First-principles data

LAK with a full core hole on r2SCAN geometries gives an O atom (neighbours In at 2.06 Å (which has 7 O), In at 2.09 Å (6 O), In at 2.15 Å (5 O)) in In-Ga-Zn oxide (amorphous, 3:1:1 metal atomic ratio) (undefected host, quenched structure no. 1, broadening width 1 eV, energies corrected to reproduce the experimental peak in ZnO) (remark: not checked against measurements; a learned potential made the glass) an oxygen K-edge photoabsorption cross section at peak 1 of 3 of 0.94 Mb, a X-ray absorption cross-section σ at the 2nd of 3 O K-edge peaks of 0.63 Mb and an absolute height of the 3rd of 3 oxygen K-edge absorption peaks of 0.70 Mb. r2SCAN on PBEsol geometries predicts that randomly placed interstitial O atoms in RhSi (space group Pnma) (6.0 per 100 lattice sites) (remark: many defects may have changed form on relaxing) has an estimated relative weight of Si states in the Fermi-level PDOS of 11 %, an estimated relative weight of Rh states in the Fermi-level PDOS of 86 % and an estimated relative weight of O states in the Fermi-level PDOS of 2 %. HISS + one-dimensional multiphonon theory with HSE06 coupling predicts that Ta(Hf) in ferroelectric orthorhombic hafnia (overall spin moment 0 μB when the defect charge is +1, 1 μB when it is 0) (remark: other routes probably dominate; near or past the s-wave limit, so it only shows fast capture; such values missed their lab check badly, and real capture can be far faster) has a direct multiphonon-emission cross section for conduction-band electron capture at 300 K, q = +1 of 1.2e-15 cm². r2SCAN gives an O atom (bonded to 1 In and 3 Ga; to 1 In and 2 Ga without the defect; 2.40 Å from the defect) at interstitial H (charge -1; as H on metal; nearest metals Ga at 1.7 Å, Zn at 1.8 Å, Ga at 2.5 Å, In at 2.9 Å and In at 3.2 Å) in a-InGaZnO4 model prepared by cooling at 3 K/ps (remark: such values missed their lab check; a learned potential made the glass; usually not the lowest form at this charge) a nuclear quadrupole coupling constant C_Q of ¹⁷O of -3.68 MHz and an EFG asymmetry parameter η of 0.55. ωB97M-V//ωB97X-D3(BJ) predicts that the gas-phase dissociation GeCl3(dmae)⁺ (rearranged) → GeCl3⁺ + dmae (dmae: 2-dimethylaminoethoxo) (remark: not checked against measurements) has an energy change on dissociation at 0 K of 4.45 eV. r2SCAN gives the Σ11 (77-1)/(-5-57)[1-10] asymmetric tilt grain boundary in diamond-cubic C (remark: not checked against measurements; a lower structure may exist) a work of separation per unit area of 6.84 J/m2. LDA gives polar orthorhombic (Pca21) ZrO2 with Ca on 3.12% of the cation sites and compensating vacancies on 1.56% of the O sites (film orientation (001), -1% biaxial strain, Zr31CaO63 simulation cell, one quasi-random structure) (remark: not checked against measurements) a cell parameter a of 5.162 Å, a cell parameter b of 4.970 Å and a lattice constant c of 5.087 Å. HSE06 gives an O vacancy with added NH near the interface of amorphous Al2O3 on amorphous In3GaZn2O8 (0.4 Å deep in a-In3GaZn2O8, measured from interface 1) (remark: one site in one model; a lower structure may be missing; includes a wider rearrangement of the stack; not checked against measurements) an energy gain upon attaching a gas-phase NH radical (E_F − E_VBM = 0 in amorphous In3GaZn2O8) of 3.98 eV and an E_bind relative to a free NH radical (E_F = E_V + E_g/2 in amorphous In3GaZn2O8, positive if exothermic) of 2.42 eV. r2SCAN+rVV10 predicts that Si3H8 adsorbed on amorphous Si3N4 with 4.3×10¹⁴ cm⁻² NH2 and 4.3×10¹⁴ cm⁻² NH (cell footprint 1.16 nm²) (remark: one patch of a glass that a learned potential made; the slab has a lower form) has a nearest molecule-to-surface H-H distance of 2.09 Å. HSE06 ΔSCF on r2SCAN+rVV10 geometries gives an N atom (in a molecule with no bond to the surface; bonded to 2 H and C) of intact adsorbed aniline on am-SiO2 with a surface concentration of 4.1 Si-CH3 moieties per nm² (adsorbed at a surface density of 0.69 × 10¹⁴ per cm²) (remark: not checked against measurements; one small patch, and a learned potential made the glass) a shift in nitrogen 1s binding energy from that of nitrogen bonded to 2 H and C in gaseous aniline of -1.65 eV. rev-vdW-DF2//r2SCAN+rVV10 predicts that the etch step (*Ge)2(*GeBr)GeBr + Br2(g) → (*Ge)2GeBr2 + *GeBr2 (Br2 breaking the Ge-Ge dimer bond) on Ge(100)-(2×1), with one Br on each dimer atom (1.28 nm² cell) (remark: r2SCAN+rVV10 missed its lab check on barriers; a lower path may exist) has an energy barrier from the adsorbed reactants to the transition state of 0.47 eV, a TS energy relative to isolated reactants of 0.20 eV, an energy barrier for the reverse reaction of 0.82 eV and an effective barrier (largest energy rise from an earlier to a later state along the pathway) of 0.47 eV. r2SCAN+rVV10 predicts that wurtzite ZnO doped with 25% Sr on the cation sites (σ = 0, Zn36Sr12O48 SQS (one configuration), homogeneous P reversal, wurtzite → h-BN-like → inverted wurtzite) (remark: this method missed its lab check; real films switch at far lower fields) has a homogeneous-switching coercive field from the path's steepest slope, forward of 20.0 MV/cm and a theoretical intrinsic coercivity from the steepest slope of the polarization-reversal path, backward of 19.5 MV/cm.